Simulation summary

DFT (PBEsol) gives the band of the skeletal bend at CH bonded to two C and Ir (mixed with the antisymmetric Ir-C stretch of CH bonded to two C and Ir; skeletal bend at Ir bonded to four C and O; the 4th highest in wavenumber of 4 such; one mode per cell) at the reacting site after the step O-H* + Ir(MeCp)(chd) → O-Ir(chd)* + MeCpH (chd = 1,3-cyclohexadiene) on hydroxylated α-cristobalite SiO2(101) (single silanols, 4.9 OH/nm²) (1.6 nm² cell) (remark: not checked against measurements; the product may have lower forms) an IR intensity per cell with the field normal to the surface of 3.3 km/mol.